Computed values

When the (11-20) surface of CsCaSbCl$_6$ (No. 149) (14.0 Å film) is calculated with PBEsol+D3(BJ) (remark: doubtful: it includes the strain energy of another functional's geometry), the E$_{surf}$ is 0.34 J/m².
When Mn$_5$Ge$_3$ (No. 229) is calculated with r2SCAN (remark: doubtful), the ΔH$_f$ is 0.06 eV atom⁻¹.